Formula & Symmetry & System & Theory & Remark & Result \\
\hline
the reaction Ta((CH3)3CN)(NH)* → Ta((CH3)3CN)N* + H* on N-terminated ε-TaN(10-11) & - & - & harmonic transition-state theory on RPBE//rev-vdW-DF2 & - & 200 °C forward rate constant, log10(k/s⁻¹) 3.1; 300 °C forward rate constant, log10(k/s⁻¹) 4.7; 400 °C forward rate constant, log10(k/s⁻¹) 5.9; base-10 logarithm of the per-site reverse rate constant in s⁻¹ at 300 °C and unit coverages -0.3 \\
reaction Al(CH3CH(CH2)CH3)3* + Ti(N(CH3)2)2Cl2* → Al(CH3CH(CH2)CH3)3Cl* + Ti(N(CH3)2)2Cl* on Al-terminated Al3Ti(110) & - & - & RPBE//rev-vdW-DF2 & - & activation barrier with respect to the separately adsorbed reactants 0.14 eV \\
rutile GeO2 & P42/mnm & vacancy of O next to a vacancy of O, in its lowest form at each charge & DFT (r2SCAN) & not checked against measurements & V$_{rel}$ (q = +2, E$_F$ = VBM) 3.6 Å3; relaxation volume (charge state +2, electron reservoir at the CBM) 20.1 Å3; dΔE_f/dε for (001) in-plane biaxial strain (positive in tension), q = +2, ε$_F$ = 0 at the VBM -207 meV/%; rate of change of formation energy with axial tensile strain, stress applied along [100] only, charge +2, electron chemical potential at the valence band maximum -55 meV/% \\
CH$_2$CCHCH(ads) → CH$_2$CCHC(ads) + H(ads) on Si-terminated PtSi(011) (axes b < a < c) & - & - & rev-vdW-DF2 & not checked against measurements & reaction energy with each species adsorbed separately 1.14 eV \\